Simulation summary

## Ga7GeAs3S4 in No. 6
r2SCAN+rVV10 results
energy relative to competing phases: 36 meV/atom

## Rb3KAu3Br in No. 166
r²SCAN results
remark: with spin-orbit coupling
energy relative to competing phases: 71 meV/atom

## TlNbO2F2 in No. 38
r2SCAN+rVV10 results
remark: with spin-orbit coupling
energy relative to competing phases: 31 meV/atom

## Mg2HgTe3 in I-4m2
r2SCAN+rVV10 results
energy relative to competing phases: 11 meV/atom

## K4NaCaNi6O12 in No. 1
r2SCAN+U results
energy relative to competing phases: 54 meV/atom

## K2ZrO3 in No. 193
HSE06+D3 results
energy relative to competing phases: -62 meV/atom

## AlAsTe in Pnma
r2SCAN+rVV10 results
energy relative to competing phases: 73 meV/atom

## MnFeNi2B4 in No. 25
r²SCAN results
energy relative to competing phases: 13 meV/atom
DOS at EF: 0.35 per eV per atom